Computed values

Si(001)-2×1 with adsorbed H on all spectator sites, band of the Si-Cl stretch of Cl bonded to Si (mixed with the motion of the slab's own bonds; one mode per cell) at the reacting site before the step Cl* + H* → HCl(g) (with both atoms from the first of two neighbouring top atoms that aren't dimerised (SiH-Cl and GeH-H); each site atom also has an outer H), 2.4 nm² per periodic cell by DFT (PBEsol) (remark: not checked against measurements) -> infrared intensity (per cell, field normal to the surface) 21 km/mol